Calculated properties

Task: estimate the DFT (PBEsol) result for ordered In0.5Al0.5Sb (R3m, No. 160).
Answer: lowest optical phonon at the zone centre (negative if imaginary) 38.41 cm⁻¹

Q: What does r2SCAN meta-GGA give for Fe2P-type Pd2Si?
A: The lowest optical phonon at the zone centre (negative if imaginary) is 38.92 cm⁻¹.

Task: estimate the SevenNet-l3i5 (machine-learned potential) result for RhPtAl2 (P4/mmm, No. 123).
Answer: lowest optical phonon at the zone centre (negative if imaginary) 64.75 cm⁻¹

Q: What does MEAM (force field) give for LiMg7 (P-6m2, No. 187)?
A: The lowest optical phonon at the zone centre (negative if imaginary) is 106.7 cm⁻¹.

Task: estimate the PET-OMat-S (machine-learned potential) result for NiS (P4_2/mmc, No. 131).
Answer: lowest optical phonon at the zone centre (negative if imaginary) 156.3 cm⁻¹

Q: What does PET-OMAD-S+D3(BJ) (machine-learned potential) give for ordered In0.5Al0.5P (P-4m2, No. 115) ([110] axis strained uniaxially by -0.5%)?
A: The lowest optical phonon at the zone centre (negative if imaginary) is 83.10 cm⁻¹.

Task: estimate the DFT (PBE) result for Al2InN3 (Cmc2_1, No. 36).
Answer: lowest optical phonon at the zone centre (negative if imaginary) 126.0 cm⁻¹

Task: estimate the DFT (PBEsol) result for Cu2InGaO4 (P2/m, No. 10) (with the lattice vectors of Cu2InAlO4).
Answer: lowest optical phonon at the zone centre (negative if imaginary) 41.88 cm⁻¹

Task: estimate the GFN1-xTB (tight binding) result for 2H-SiC (P63mc) (+1.2% biaxial strain in the (10-10) plane).
Answer: lowest optical phonon at the zone centre (negative if imaginary) 235.0 cm⁻¹

Task: estimate the SevenNet-0 (machine-learned potential) result for ZrS2 (Fd-3m, No. 227).
Answer: lowest optical phonon at the zone centre (negative if imaginary) 49.43 cm⁻¹

Task: estimate the SevenNet-l3i5 (machine-learned potential) result for NiCu2Al2 (R3m, No. 160).
Answer: lowest optical phonon at the zone centre (negative if imaginary) 69.62 cm⁻¹

Q: What does DFT (PBEsol) give for ordered InP0.5Sb0.5 (P-4m2, No. 115)?
A: The lowest optical phonon at the zone centre (negative if imaginary) is 46.55 cm⁻¹.

Q: What does DFT-LDA give for ordered Cd0.5Zn0.5Te (P3m1, No. 156) (+1.5% equibiaxial strain in (0001))?
A: The lowest optical phonon at the zone centre (negative if imaginary) is 34.85 cm⁻¹.

Task: estimate the SevenNet-0 (machine-learned potential) result for ordered Ge0.75Si0.25 (R3m, No. 160) (-1.2% equibiaxial strain in (11-20)).
Answer: lowest optical phonon at the zone centre (negative if imaginary) 72.41 cm⁻¹

Task: estimate the PBEsol+D3(BJ) result for WZ GaAs ([1-100] axis strained uniaxially by -2.4%).
Answer: lowest optical phonon at the zone centre (negative if imaginary) 50.03 cm⁻¹

Task: estimate the SevenNet-l3i5 (machine-learned potential) result for ordered Mg0.5Cd0.5Te (P-4m2, No. 115) ([001] axis strained uniaxially by -1.2%).
Answer: lowest optical phonon at the zone centre (negative if imaginary) 36.50 cm⁻¹

Q: What does DFT (PBEsol) give for Hf2Nb3N5 (R-3m, No. 166)?
A: The lowest optical phonon at the zone centre (negative if imaginary) is 87.86 cm⁻¹.

Task: estimate the DFT-LDA result for AlB2N3 (P6_3mc, No. 186) (+1% equibiaxial strain in (0001)).
Answer: lowest optical phonon at the zone centre (negative if imaginary) 124.3 cm⁻¹ and mean electronic relative permittivity 4.833

Q: What does DFT (PBE) give for CdHg5S6 (Pm)?
A: The lowest optical phonon at the zone centre (negative if imaginary) is 23.55 cm⁻¹.

Q: What does DFT (PBE) give for a sheet of InSe?
A: The lowest optical phonon at the zone centre (negative if imaginary) is 36.05 cm⁻¹.

Task: estimate the PET-OMat-S (machine-learned potential) result for LaPd2Si3 (P6/mmm, No. 191).
Answer: lowest optical phonon at the zone centre (negative if imaginary) 51.66 cm⁻¹

Q: What does PET-OMAD-S (machine-learned potential) give for Zn2Bi (P63/mmc)?
A: The lowest optical phonon at the zone centre (negative if imaginary) is -65.00 cm⁻¹.

Task: estimate the EAM (force field) result for Ni5Pd (P-3m1, No. 164).
Answer: lowest optical phonon at the zone centre (negative if imaginary) 28.87 cm⁻¹

Task: estimate the r2SCAN meta-GGA result for SrN2 (I4/mmm, No. 139).
Answer: lowest optical phonon at the zone centre (negative if imaginary) 247.8 cm⁻¹